Calculated properties

NaBC5 (No. 6); DFT-r2SCAN; modulus of rigidity 78 GPa; Young's modulus E 194 GPa
Ti2CN (No. 141), without spin polarization; DFT-r2SCAN; average volume per atom 9.8 Å³/atom
Co2ZrIn (No. 225); DFT-r2SCAN; largest local moment 1.46 Bohr magnetons; saturation magnetization 0.00 T; magnitude of the spin polarization at the Fermi level 0.0 %; E(lowest non-FM order) − E(FM) -115 meV per magnetic atom
TaNbS (No. 129); r2SCAN+rVV10; volumetric mass density 9.87 g cm⁻³; cohesive energy per atom 6.77 eV per atom; density of states at the Fermi level 0.632 per eV per atom